Q: What does DD-RSH-CAM give for Ta on the Dy site in cubic Dy2O3 (at the 24d position, 6 × O at ⟨d⟩ = 2.28 Å)?
A: The distance from the Ta atom to its nearest neighbour, O (charge +2) is 1.96 Å, the displacement of the Ta atom from the lattice site (charge +2) is 0.02 Å, the distance from the Ta atom to its nearest neighbour, O (charge +1) is 1.99 Å, the displacement of the Ta atom from the lattice site (charge +1) is 0.04 Å, the distance from the Ta atom to its nearest neighbour, O (charge 0) is 1.95 Å and the displacement of the Ta atom from the lattice site (charge 0) is 0.54 Å.

Task: estimate the r2SCAN result for interstitial Ag in Ti2AlC (space group P63/mmc).
Answer: Bader charge of Ag -2.38 e, magnetic moment of Ag 0.0 μB, relaxation volume 15.2 Å³, shortest Ag-Al distance 2.34 Å and shortest Ag-Ti distance 2.88 Å

Task: estimate the r2SCAN result for AlLu3Ni8 (space group No. 194) (relaxed using the r2SCAN functional).
Answer: mean Fermi velocity 2.18 ×10⁵ m/s

Task: estimate the RPBE result for C diffusion along the coincidence interface of Rh(111) with β-Si3N4(0001) (matched at 25:3 surface cells, rotated by 30°, Si3N4 strained by 2% and 2%) (remark: the same calculation in r2SCAN missed its lab check; an idealized interface).
Answer: migration barrier of the interstitial C (along [-101]) 1.55 eV and migration barrier of the interstitial C (along [1-21]) 1.55 eV

Q: What does HSE06 on r2SCAN geometries give for an O atom (bonded to 3 In and 1 Ga; 3.78 Å from the defect) at interstitial H (charge +1; as a hydroxyl; nearest metals In at 2.5 Å, Ga at 2.6 Å, In at 2.7 Å, In at 2.7 Å and In at 2.8 Å) in amorphous InGaZnO_x (In/Ga/Zn molar ratio 3/1/1) (remark: such values missed their lab check; a learned potential made the glass)?
A: The quadrupole coupling C_Q of ¹⁷O is -1.33 MHz.

Task: estimate the HSE06 on r2SCAN geometries result for a Ga atom (neighbours O at 1.78, 1.80, 1.91 and 1.93 Å; nearest metal Ga at 2.95 Å; 4.72 Å from the defect) at an O vacancy (charge +1; the missing O was bonded to 1 In and 2 Ga; nearest metals Ga at 1.7 Å, In at 2.1 Å, Ga at 2.6 Å, Ga at 2.6 Å and Ga at 3.4 Å) in amorphous InGaZnO_x (In/Ga/Zn molar ratio 2/3/1) (remark: a learned potential made the glass; this form is never the stable one in HSE06).
Answer: net s spin on the atom (in its PAW sphere) 0.004 electrons, net p spin on the atom (in its PAW sphere) 0.004 electrons and net d spin on the atom (in its PAW sphere) 0.001 electrons

Q: What does r2SCAN give for Co substituting for Au at the (111) coherent twin boundary in Au (space group No. 225) (remark: this method missed its lab check; an electronic state is unsure)?
A: The change in the fault energy per 1% of sites (estimated for a dilute random solution) is 1.2 mJ/m².

Q: What does r2SCAN on HSE06 geometries give for a silicon–oxygen divacancy in sinoite (N2OSi2) (charge state -3, total spin 1/2, approximate point group C1)?
A: The net spin on all the N atoms is 0.27 electrons, the net spin on all the O atoms is 0.02 electrons and the net spin on all the Si atoms is 0.71 electrons.

Task: estimate the LC-ωPBE-D3(BJ)/SMD//B3LYP-D4 result for the aqueous-phase reaction between HF and Ge(OH)3(OGeF3) forming GeF4 and Ge(OH)4 (undissociated solutes at 1 mol L⁻¹ in pure water, no explicit solvent molecules) (remark: checked against only a few measurements; the continuum hydrates HF too weakly).
Answer: Gibbs energy of reaction at 25 °C -5.6 kJ/mol

Task: estimate the rev-vdW-DF2 result for an antiparallel SnS2 bilayer undergoing an interlayer translation from the AbC AcB to the AbC BaC registry (2 GPa out-of-plane compression, bottom-to-top site notation, anions capitalized) (remark: the same calculation in r2SCAN+rVV10 missed its lab check; sensitive to the choice of valence shells).
Answer: width of a shear domain wall (Frenkel-Kontorova model) 2.40 nm

Task: estimate the RPBE at r2SCAN's lattice result for C on the O site adjacent to C on the O site in monoclinic HfO2 (charge state +2, 3-fold coordinated O site, C1 symmetry).
Answer: bond length C-C (at the defect) 1.258 Å

Q: What does PBEsol on HSE06 geometries give for N on C's site next to interstitial N in 4H-SiC (space group P63mc) (4H polytype, charge +1, spin 1/2, on the quasi-cubic site of C, about Cs symmetry, nucleus: Si with 1 N at 1.72 Å and 3 C at 1.84 to 1.90 Å, 2.51 Å from the atom with the most spin) (remark: the isotropic part lacks core polarization)?
A: The isotropic ²⁹Si hyperfine coupling a is -75.3 MHz and the axial ²⁹Si hyperfine coupling b (A∥ = a + 2b) is -4.47 MHz.

Q: What does PBE0-D3(BJ)//ωB97M-V give for the gas-phase reaction Mo(NtBu)2(OtBu)2 → Mo(NtBu)2(OH)(OtBu) + Me2C=CH2 (remark: not checked against measurements)?
A: The activation enthalpy at 298 K (one step) is 219.8 kJ/mol.

Task: estimate the r2SCAN+rVV10 result for Bi6/W(110) (most favorable adsorption geometry found, cluster unreacted with the surface) (remark: this method missed its lab check; a larger cell may hold a lower, longer shape).
Answer: energy to split into adsorbed clusters of 4 and 2 atoms 0.33 eV

Task: estimate the ωB97M-V//ωB97X-D3(BJ) result for the MoF5 + H⁻ channel of DEA to gaseous MoHF5 (remark: not checked against measurements).
Answer: thermochemical threshold energy at 0 K 0.29 eV

Q: What does HSE06-D3(BJ)//r2SCAN+rVV10 give for the etch step CF4(g) → CF3 (on 1 Si) + F (on 1 Si) (CF4 breaking its C-F bond) on unpassivated Si(100) surface, p(2×2) reconstruction with buckled dimers (1.18 nm² surface cell) (remark: not checked against measurements)?
A: The adsorption energy before reaction (negative if bound) is -0.16 eV and the reaction energy (from the separated reactants to the product) is -2.78 eV.